Simulation summary

Calculations on the etch step (*Ge)GeF3 + HF(g) + H2O(g) → *GeH + GeF4(g) + H2O(g) (HF breaking the last Ge-Ge back bond, with H2O as the proton's relay; once the site has reacted with 2 HF) on Ge(100)-(2×1), with one H on each dimer atom (1.28 nm² cell) with r2SCAN+rVV10 yield a lower bound on the imaginary frequency of the transition state of 1050 cm⁻¹.